Computed values

[TASK] a regular As-As bond with added 2 H near the interface of Al2O3 on As-terminated In0.5Ga0.5As(001), 1.2 Å into the In0.5Ga0.5As from interface 2, the lower As-terminated (001) face of In0.5Ga0.5As against Al2O3 (remark: one site in one model; shallow levels aren't counted): defect charge q stable over the whole In0.5Ga0.5As bandgap = 0.00 e